[r2SCAN] U2PtC2 [I4/mmm], (001) surface, ending in half a plane of Pt over U: Pt surface-atom displacement along the outward normal, referenced to the slab center = -0.18 angstrom
[r2SCAN] pyrochlore Pt2Nd2O7(100) surface, terminated by a half layer of Nd2Pt2, with O beneath: Nd surface-atom displacement along the outward normal, referenced to the slab center = -0.23 angstrom, Pt surface-atom displacement along the outward normal, referenced to the slab center = -0.77 angstrom
[r2SCAN] Co2Y3Ge4(010) surface [C2/m], Co2Y3Ge4-terminated, with Co2Y3Ge4 beneath: Ge surface-atom displacement along the outward normal, referenced to the slab center = 0.08 angstrom, Co surface-atom displacement along the outward normal, referenced to the slab center = -0.09 angstrom
[r2SCAN] Ag5Eu(10-11) surface [P6/mmm], terminated by a half layer of Ag, with Ag and EuAg2 beneath: Ag surface-atom displacement along the outward normal, referenced to the slab center = -0.18 angstrom
[r2SCAN] SnPdBa(010) surface [P2_1/c], Pd-terminated, with BaSn beneath: Pd surface-atom displacement along the outward normal, referenced to the slab center = -0.28 angstrom
[r2SCAN+rVV10] KSn2Br5 [I4/mcm], (102) surface, ending in Sn over Br: Sn surface-atom displacement along the outward normal, referenced to the slab center = -0.49 angstrom
[r2SCAN] ZrCa4N4(133) surface [P-1], ZrCa4N4-terminated, with ZrCa4N4 beneath: Zr surface-atom displacement along the outward normal, referenced to the slab center = -0.13 angstrom
[r2SCAN] TiSe [Pnma], (001) surface, ending in Se over Ti: Se surface-atom displacement along the outward normal, referenced to the slab center = 0.13 angstrom
[r2SCAN+rVV10] C28H28CuN14 [P-1], (111) surface, ending in H over N (out of C2HN2), C, H (out of CH), C, HN2, C (out of CH), CHN, H, H, H, C2HN (out of C2HN2), CH, CH3 and C2H2: H surface-atom displacement along the outward normal, referenced to the slab center = -0.33 angstrom
[r2SCAN] Ti4Y2Ba6O17(10-10) surface [P6_3/mmc], terminated by Ba2O4 (out of Ba4Ti4O6), with 2 O, Ba2Ti4O2 (out of Ba4Ti4O6) and 8 O beneath: Ba surface-atom displacement along the outward normal, referenced to the slab center = -0.20 angstrom
[r2SCAN+rVV10] CdHgTe2(010) surface [Cm], CdHgTe2-terminated, with CdHgTe2 beneath: Hg surface-atom displacement along the outward normal, referenced to the slab center = -0.60 angstrom, Te surface-atom displacement along the outward normal, referenced to the slab center = 0.20 angstrom, Cd surface-atom displacement along the outward normal, referenced to the slab center = -0.61 angstrom
[r2SCAN+rVV10] Ba2PdAs2 [C2/m], (100) surface, ending in Ba over As: Ba surface-atom displacement along the outward normal, referenced to the slab center = -0.40 angstrom
[r2SCAN] tetragonal ErLiO2(103) surface, Li-terminated, with O and O beneath: Li surface-atom displacement along the outward normal, referenced to the slab center = -0.49 angstrom
[r2SCAN] Sc2GeS(10-11) surface [R-3m], terminated by a half layer of Ge, with Sc beneath: Ge surface-atom displacement along the outward normal, referenced to the slab center = -1.04 angstrom
[r2SCAN] SrCuSn2 [Cmcm], (100) surface, ending in SrCuSn2 over SrCuSn2: Sr surface-atom displacement along the outward normal, referenced to the slab center = -0.13 angstrom, Cu surface-atom displacement along the outward normal, referenced to the slab center = -0.20 angstrom
[r2SCAN] kappa-phase Mo4Hf9Si(0001) surface, terminated by a half layer of Mo, with 3 Hf beneath: Mo surface-atom displacement along the outward normal, referenced to the slab center = -0.26 angstrom
[r2SCAN] Au2BaGeS4(010) surface [C222_1], Ba-terminated, with 2 S beneath: Ba surface-atom displacement along the outward normal, referenced to the slab center = -0.67 angstrom
[r2SCAN+rVV10] (NH4)2PaF7 [P21/c], (10-1) surface, ending in F over F: F surface-atom displacement along the outward normal, referenced to the slab center = -0.10 angstrom
[r2SCAN] AuAl [P21/m], (110) surface, ending in Al over Al and 2 Au: Al surface-atom displacement along the outward normal, referenced to the slab center = -0.38 angstrom
[r2SCAN] MgP4(001) surface [P2_1/c], terminated by a half layer of Mg, with P beneath: Mg surface-atom displacement along the outward normal, referenced to the slab center = -0.83 angstrom
[r2SCAN+rVV10] wurtzite InP(10-10) surface, InP-terminated, with InP beneath: In surface-atom displacement along the outward normal, referenced to the slab center = -0.52 angstrom, P surface-atom displacement along the outward normal, referenced to the slab center = 0.24 angstrom
[r2SCAN+rVV10] Bi2AuLa(101) surface [P4/nmm], Bi-terminated, with AuBi beneath: Bi surface-atom displacement along the outward normal, referenced to the slab center = 0.01 angstrom
[r2SCAN] SnZn2SiAs4(001) surface [I-42m], terminated by a half layer of Zn, with 2 As beneath: Zn surface-atom displacement along the outward normal, referenced to the slab center = -1.07 angstrom
[r2SCAN] HgCu2O4(001) surface [I4_1/amd], terminated by a half layer of Hg, with 2 O beneath: Hg surface-atom displacement along the outward normal, referenced to the slab center = -0.61 angstrom
[r2SCAN] Nb2TiO7(010) surface [Cm], Nb2TiO7-terminated, with Nb2TiO7 beneath: Nb surface-atom displacement along the outward normal, referenced to the slab center = -0.02 angstrom
[r2SCAN] Sc2Ti2N3 [C2/m], (001) surface, ending in Ti over N: Ti surface-atom displacement along the outward normal, referenced to the slab center = -0.12 angstrom
[r2SCAN] antifluorite Mg2Ge(331) surface [Fm-3m], Mg-terminated, with Ge beneath: Mg surface-atom displacement along the outward normal, referenced to the slab center = -0.13 angstrom
[r2SCAN] Ir3Y(10-11) surface [R-3m], terminated by a half layer of Y, with Ir beneath: Y surface-atom displacement along the outward normal, referenced to the slab center = -0.42 angstrom
[r2SCAN] β-LaSc3B4O12(01-12) surface [R32], terminated by a half layer of O, with ScB, a half layer of O and O beneath: O surface-atom displacement along the outward normal, referenced to the slab center = -0.32 angstrom
[r2SCAN] IrMn5(010) surface [Cmmm], terminated by 2 Mn, with MnIr beneath: Mn surface-atom displacement along the outward normal, referenced to the slab center = -0.01 angstrom
[r2SCAN] Pb3O3H2I2(001) surface [C2/m], I-terminated, with Pb beneath: I surface-atom displacement along the outward normal, referenced to the slab center = -0.18 angstrom
[r2SCAN] La3NS3(001) surface [Pnma], terminated by a half layer of S, with S beneath: S surface-atom displacement along the outward normal, referenced to the slab center = -0.17 angstrom